Calculated properties

Calculations on Al-substituted rutile TiO<sub>2</sub> (16-f.u. supercell, 2 Al_Ti, 1 oxygen vacancy) (most stable configuration found, (101)-oriented film, +1% in-plane biaxial strain, P1 symmetry, axes of the ideal rutile cell, monodomain at 0 K and fixed strain) with DFT (PBEsol) (remark: the same calculation in r2SCAN+rVV10 missed its lab check; the rutile cell can't hold a distortion that may lower it; functionals disagree over twofold along one direction; for one orientation of the dopants; the cell is polar, so this may be a frozen ferroelectric's response; undoped rutile TiO2 comes out much too soft) yield a mean static permittivity of 127, a static permittivity normal to the film of 163, a static permittivity along a of 109, a static permittivity along b of 114 and a static permittivity along c of 158.
With DFT-LDA, we obtain for perovskite SrTiO3 with 3 Hf for Ti in 8 formula units (one quasi-random cell, stress-free, space group P1, pseudocubic axes a ≤ b ≤ c, single domain at 0 K and fixed strain) (remark: the same calculation in r2SCAN+rVV10 missed its lab check; the cell is polar, so this may be a frozen ferroelectric's response; omits the quantum motion that keeps real SrTiO3 non-polar) a mean static permittivity of 86.3, a static permittivity along a of 92.5, a static permittivity along b of 97.7 and a static permittivity along c of 68.9.